First-principles data

With N12, we obtain for a cobalt substitutional on ruthenium (Co_Ru) (next to 4 Al and 4 Ti) in Ti2Ru3IrAl2 (P4/mmm, No. 123) (1 in 12) (remark: doubtful: it includes the strain energy of another functional's geometry) a substitution energy of 0.25 eV.